First-principles data

Within Boltzmann transport with scattering in proportion to the density of states (r2SCAN's bands fitted to HSE06's, with spin-orbit coupling), Pb2SeS (space group R-3m, #166) (temperature: 600, bands: hse06) is found to have a Seebeck coefficient without doping at 600 K, with scattering in proportion to the density of states of -19 μV/K.
Pb2Sb2Te4S (space group P-3m1, #164) (temperature: 600, bands: hse06) was studied in Boltzmann transport with scattering in proportion to the density of states (r2SCAN's bands fitted to HSE06's, without spin-orbit coupling), where its Seebeck coefficient without doping at 600 K, with scattering in proportion to the density of states equals 261 μV/K.